Task: estimate the DFT (LDA) result for Ca2SOCl2 (space group C2).
Answer: theoretical lowest direct bandgap 2.645 eV

Q: What does DFT-PBEsol give for Co3ZrSc2 (space group P4/mmm, #123)?
A: The minimum optical phonon frequency ω_min at the Γ point (imaginary modes negative) is 91.08 cm⁻¹.

Q: What does DFT-r2SCAN give for AlRu2Ti3 (space group P4/mmm, #123) (using the Ti3Cu2Al cell parameters)?
A: The C33 is 201.8 GPa, the C44 is 68.51 GPa, the VRH Poisson's ratio is 0.345, the polycrystalline longitudinal sound velocity is 6.134 km/s, the polycrystalline transverse sound velocity is 2.985 km/s and the Debye temperature (elastic) is 407.4 K.

Q: What does DFT (LDA) give for Ag2Au6CaSr3 (space group F222, #22) (under 1 GPa pressure)?
A: The average DOS within approximately ±0.4 eV of the Fermi level is 0.342 states/eV per atom.

Task: estimate the HSE06+D3 result for GeH3Cl (space group Cmc21, #36) (under 2 GPa pressure).
Answer: minimum optical phonon frequency ω_min at the Γ point (imaginary modes negative) 55.98 cm⁻¹

Task: estimate the DFT-r2SCAN result for Cu2BaP2 (space group P4/nmm, #129).
Answer: mean atomic volume 18.3 Å3/atom

Q: What does rev-vdW-DF2 give for HfW2O8 (space group P-3m1) (-1% biaxial strain in the (0001) plane)?
A: The E(ε) − E(0) is 1.018 meV per atom and the average in-plane normal stress (+ tensile, − compressive) is -1.149 GPa.

Task: estimate the rVV10 result for C4H4TlI3N2 (space group P-1, #2) (remark: doubtful).
Answer: effective mass of electrons 1.50 m_e